* adsorbate-free Cu (111) facet, surface Cu atom (bonded to H and 9 Cu, and to Si of the adsorbate; 0.2 Å above the adsorbate-free surface's top heavy atom) beside the adsorbed product of the step SiH2* → SiH* + H* (earlier: SiH4 dissociates at its bond to H, then the fragment gives H to the face), adsorbed at an areal density of 1.14/nm²: r2SCAN ΔSCF on r2SCAN+rVV10 geometries (remark: its lab check passed, but had no case like this; the product may have lower forms) core-level Cu 2p3/2 binding energy (from the Fermi level, calibrated to one measured line) 932.71 eV, core-level Cu 2p3/2 binding-energy shift (relative to the substrate's own line) -0.10 eV, initial-state part of the Cu 2p3/2 shift (relative to the substrate's own line) -0.08 eV, final-state (screening) part of the Cu 2p3/2 shift (relative to the substrate's own line) -0.02 eV
* bare Cu2O(111), surface Cu atom (bonded to O, and to N of the adsorbate; 0.6 Å below the adsorbate-free surface's top heavy atom) beside intact adsorbed aniline, coverage 0.81 per nm²: r2SCAN ΔSCF on r2SCAN+rVV10 geometries (remark: its lab check passed, but had no case like this; another termination may be more stable; the surface is metastable, as it has a lower form; includes a rearrangement of the slab; its calibration, in a metal, may not carry over; less sure for a transition metal in a compound) core-level Cu 2p3/2 binding energy (from the vacuum level of the adsorbate-free surface, calibrated to one measured line) 937.86 eV